* Pb$_{4}$SnSSe$_{4}$ in C2/m, (010) face, 8.5 Å thick: GGA-PBEsol ionization energy 4.45 eV
* Ca$_{3}$VN$_{3}$ in Cmcm, Cr-for-vanadium substitution (Cr$_{V}$), substituted fraction x = 1/4: DFT-LDA (remark: doubtful) net spin moment of the cell 0.000 μB, largest spin moment on one atom 0.000 μB
* Ge6SSeTe4 in Pm, neutral Se interstitial, 24-atom cell, from the pure elements: r2SCAN+SOC (remark: doubtful: it includes the strain energy of another functional's geometry) formation energy 1.20 eV
* Fr$_{2}$Ni$_{3}$Te$_{4}$ in Fmmm: HSE06 hybrid DFT (remark: doubtful: it includes the strain energy of another functional's geometry) formation energy -0.67 eV per atom
* CaAg$_{2}$Se$_{2}$ in P-3m1: r2SCAN+D4 hole mass (harmonic mean over directions) 0.320 m_e
* IrNi$_{5}$Zn$_{6}$ in Cmmm, (010) face, 18.3 Å thick: GGA-PBEsol work function 4.85 eV
* Zn$_{2}$TiO$_{4}$ in P4$_{3}$22, Fe-for-Ti substitution (FeTi), substituted fraction x = 1/4: HSE06 hybrid DFT computed widest gap near the Fermi level 2.789 eV, computed gap between filled and empty levels 2.789 eV, net spin moment of the cell 2 μB, largest spin moment on one atom 2.038 μB; vs expt.: undoped Zn2TiO4 (cubic inverse spinel, Fd-3m): optical gap 3.44 eV (direct Tauc plot, phase assigned within multiphase powder, diffuse reflectance Tauc plot)
* Mg$_{2}$RuH$_{6}$ in Fm-3m: r2SCAN meta-GGA formation energy -0.40 eV per atom